Computed values

Crystal & Space group & System & Theory & Remark & Result \\
\hline
La2AsTe & R3m & I substituting for Te, 1 in 13 & r²SCAN & - & density of states within about 0.4 eV of the Fermi energy 0.505 states/eV per atom \\
PuO & R3̄m & neutral interstitial plutonium (Puᵢ), 28-atom cell & r²SCAN & doubtful & density of states within about 0.4 eV of the Fermi energy 0.966 states/eV per atom; DOS spin polarization near EF -4.98 % \\
Fe₆ZnInN₂ & Fm3̄m & neutral indium vacancy defect (VIn), 40-atom cell & HSE06 & - & density of states within about 0.4 eV of the Fermi energy 0.285 states/eV per atom; DOS spin polarization near EF -65.15 %; M_tot per cell 58.81 μ_B; max. atomic spin moment ms 2.547 μ_B \\
La₄PtSeS₂ & P2/m & substitutional tellurium on the selenium site (TeSe), 1 in 4 & HSE06 & - & density of states within about 0.4 eV of the Fermi energy 0.494 states/eV per atom \\
Pd₃Ag₇ & P1̄ & substitutional platinum on the silver site (PtAg) (site 3 of 4), 1 in 21 & r²SCAN+SOC & - & density of states within about 0.4 eV of the Fermi energy 0.297 states/eV per atom \\
Li₂MnZrSe₄ & P2/m & - & PBEsol & not the ground state & density of states within about 0.4 eV of the Fermi energy 0.257 states/eV per atom; DOS spin polarization near EF 29.98 %; max. atomic spin moment ms 4.189 μ_B \\
AgGa3Al & P63mc & neutral Ga vacancy (next to 3 Al and 9 Ga), 40-atom cell & LDA & - & density of states within about 0.4 eV of the Fermi energy 0.358 states/eV per atom \\
Cu₄Zn₃ & I4/mmm & substitutional gallium on the zinc site (GaZn) (next to 6 Cu and 8 Zn), 1 in 15 & HSE06 & - & density of states within about 0.4 eV of the Fermi energy 0.202 states/eV per atom \\
Hf₈C₃N₃S₂ & P3̄m1 & - & HSE06 & - & density of states within about 0.4 eV of the Fermi energy 0.243 states/eV per atom \\
Mn6Fe5Ge & Cmmm & - & r²SCAN & - & density of states within about 0.4 eV of the Fermi energy 0.825 states/eV per atom; DOS spin polarization near EF 58.72 %; max. atomic spin moment ms 2.611 μ_B \\
Pt₉ZnSn₂ & P4/mmm & - & r²SCAN+SOC & - & density of states within about 0.4 eV of the Fermi energy 0.500 states/eV per atom \\
Ti₂AlC MAX phase & P6₃/mmc & substitutional silicon on the titanium site (SiTi), 1 in 16 & PBEsol & - & density of states within about 0.4 eV of the Fermi energy 0.399 states/eV per atom \\
YAu₂Ga₂ & Cmme & substitutional cadmium on the gallium site (CdGa) (4-fold site), 1 in 12 & PBEsol & - & density of states within about 0.4 eV of the Fermi energy 0.456 states/eV per atom \\
RuB & P-6m2 & - & HSE06 & - & density of states within about 0.4 eV of the Fermi energy 0.208 states/eV per atom \\
Ag₄GeSb₃Te₈ & R3̄m & substitutional bromine on the tellurium site (BrTe) (next to 3 Ag and 3 Sb), 1 in 16 & HSE06 & - & density of states within about 0.4 eV of the Fermi energy 0.195 states/eV per atom \\
La3Rh9P2 & P-3m1 & S substituting for P, 1 in 4 & r²SCAN & - & density of states within about 0.4 eV of the Fermi energy 0.566 states/eV per atom \\
La₃CoBi & R3̄m & substitutional silicon on the bismuth site (SiBi), 1 in 7 & r²SCAN+SOC & - & density of states within about 0.4 eV of the Fermi energy 0.841 states/eV per atom \\
Sc₃RuGa₂Al₃ & P31m & neutral interstitial ruthenium (Ruᵢ), 27-atom cell & HISS & - & density of states within about 0.4 eV of the Fermi energy 0.319 states/eV per atom \\
TbFe₄Al₈ & I4/mmm & neutral iron vacancy defect (VFe), 26-atom cell & PBEsol & - & density of states within about 0.4 eV of the Fermi energy 1.066 states/eV per atom; DOS spin polarization near EF -57.32 %; M_tot per cell 20.05 μ_B; max. atomic spin moment ms 5.929 μ_B \\
RhPt₂Cu₄Ni & I4/mmm & - & r²SCAN+rVV10 & - & density of states within about 0.4 eV of the Fermi energy 1.303 states/eV per atom; mixing enthalpy with respect to I4/mmm RhPt₂Cu₅ and I4/mmm RhPt₂Ni₅ 56.30 meV per atom \\
CaZrFe₄Si₄ & P4/mmm & neutral zirconium vacancy defect (VZr), 40-atom cell & r²SCAN & doubtful: it relaxed to a cell whose proportions differ from the given one's by over 8% & density of states within about 0.4 eV of the Fermi energy 0.494 states/eV per atom; DOS spin polarization near EF 8.74 %; M_tot per cell 37.06 μ_B; max. atomic spin moment ms 2.486 μ_B \\
BaTi₄S₈ & R3̄m & neutral titanium vacancy defect (VTi) (site 1 of 2), 26-atom cell & PBEsol & - & density of states within about 0.4 eV of the Fermi energy 0.415 states/eV per atom \\
PdNi₅PtGe₄ & P3m1 & - & HSE06 & - & density of states within about 0.4 eV of the Fermi energy 0.348 states/eV per atom \\
Zr₄Mo₄Si₃Ge & Pm & - & HSE06 & - & density of states within about 0.4 eV of the Fermi energy 0.349 states/eV per atom \\
Mn4Ir2Rh4Pt2Al3Ga & Fmm2 & - & PBEsol & - & density of states within about 0.4 eV of the Fermi energy 0.385 states/eV per atom; DOS spin polarization near EF 40.07 %; max. atomic spin moment ms 3.631 μ_B; mixing enthalpy with respect to P4̄m2 Mn₂IrRh₂PtAl₂ and P4̄m2 Mn₂IrRh₂PtGa₂ -0.595 meV per atom \\
Nb₁₂MoAl₃ & Pmmm & - & r²SCAN & - & density of states within about 0.4 eV of the Fermi energy 0.946 states/eV per atom \\
CaZn₄Ge₃ & P4/mmm & - & r²SCAN & - & density of states within about 0.4 eV of the Fermi energy 0.168 states/eV per atom \\
Mo₃Rh & Pm3̄n & - & LDA & - & density of states within about 0.4 eV of the Fermi energy 1.181 states/eV per atom \\
Y₂IrPt₃Al₄ & P4̄m2 & substitutional gallium on the aluminum site (GaAl) (site 1 of 3), 1 in 16 & r²SCAN+SOC & - & density of states within about 0.4 eV of the Fermi energy 0.489 states/eV per atom \\
LaAuCu₄ & F4̄3m & - & mBEEF & - & density of states within about 0.4 eV of the Fermi energy 0.459 states/eV per atom \\
InAl₃N₃P & P3m1 & substitutional selenium on the phosphorus site (SeP), 1 in 4 & r²SCAN & - & density of states within about 0.4 eV of the Fermi energy 0.061 states/eV per atom \\
Cr₅Te₆Se₂ & C2/m & neutral tellurium-on-chromium antisite (TeCr) (next to 2 Se and 4 Te), 26-atom cell & r²SCAN & - & density of states within about 0.4 eV of the Fermi energy 0.257 states/eV per atom; DOS spin polarization near EF 62.48 %; M_tot per cell 26.25 μ_B; max. atomic spin moment ms 3.292 μ_B \\